DFT (PBEsol) run on Ge3Pt4SiZr4 (Pm, no. 6) finished: ΔH_mix relative to ZrPtSi (Pnma) and ZrPtGe (Pnma) = -2.704 meV per atom